{"formula": "gaseous ZnEt2(NH3)⁺", "case": "doublet, cation of: amminediethylzinc", "xc": "ωB97X-D3(BJ)", "highest Hirshfeld spin population on one ethyl ligand": 0.73, "NH3 Hirshfeld spin population": 0.01}
{"formula": "gaseous ZnEt2(NMe3)⁺", "case": "doublet, cation of: diethyl(trimethylamine)zinc", "xc": "ωB97X-D3(BJ)", "highest Hirshfeld spin population on one ethyl ligand": 0.73, "Hirshfeld spin population on the trimethylamine ligand": 0.02}